{"formula": "CsCu2Sc3Se6", "sg": "C2/m, #12", "xc": "r²SCAN", "mean electron effective mass [electron masses]": 0.83}